Calculated properties

* tetragonal Ca4PSbO (I4mm), neutral O vacancy defect, vs. pure elements, 35 atoms/cell: LAK (remark: doubtful: it includes the strain energy of another functional's geometry) defect formation energy 7.02 eV
* KCdSb (P4/nmm), neutral K vacancy, 24-atom cell, from the pure elements: SevenNet-0+D3(BJ) (machine-learned potential) defect formation energy 1.59 eV
* rhombohedral ordered ZnS0.5Se0.5 (R3m), neutral Se vacancy defect, vs. pure elements, 28 atoms/cell: PET-MAD-S 1.6+D3(BJ) (machine-learned potential) defect formation energy 3.51 eV
* lautite (CuAsS), neutral As vacancy defect, vs. pure elements, 24 atoms/cell: GGA-PBEsol defect formation energy 1.43 eV
* monoclinic HfO2 (P21/c), neutral O vacancy (4-fold site), 24-atom cell, O-rich: GGA-PBE defect formation energy 6.34 eV
* cubic PbAg (Pm-3m), neutral Ag vacancy defect, Ag-rich case, periodic cell with 32 atoms: GGA-PBE defect formation energy 0.04 eV
* CuPt-ordered In0.5Al0.5P (R3m), neutral P vacancy defect (next to 3 Al and 1 In), vs. pure elements, 28 atoms/cell: PET-OMat-S (machine-learned potential) defect formation energy 3.28 eV
* monoclinic AlGa4InN6 (Cm), neutral O in an interstitial position, vs. pure elements, 36 atoms/cell: PBEsol+D3 (remark: doubtful: it includes the strain energy of another functional's geometry) defect formation energy 1.11 eV